Simulation summary

At the PBEsol level, the band of the bend of OH bonded to Si (the highest in wavenumber of 3 such; one mode per cell) at the reacting site before the step O-H* + (O)2Hf(NEtMe)2* → (O)3Hf(NEtMe)* + HNEtMe (earlier: Hf(NEtMe)4 binds at O-H and loses NEtMe as HNEtMe, then the grafted group loses NEtMe as HNEtMe to another O-H) on amorphous SiO2 with 4.1 OH per nm² (1.5 nm² cell) (remark: not checked against measurements; one small patch, and a learned potential made the glass; rough, from few k-points) shows an infrared intensity per cell, sum of the two in-plane polarizations of 120 km/mol.

At the PBEsol level, the band of the rock of SiH3 bonded to Si (mixed with the motion of the slab's own bonds; 2 modes per cell) at the reacting site after the step SiH3CH3(g) → SiH3* + CH3* (at two bonded surface atoms (bare Si and bare Si)) on otherwise H-covered Si(110) (1.3 nm² cell) (remark: not checked against measurements; the product may have lower forms) shows a per-cell infrared absorption intensity for light polarized normal to the surface of 0.9 km/mol.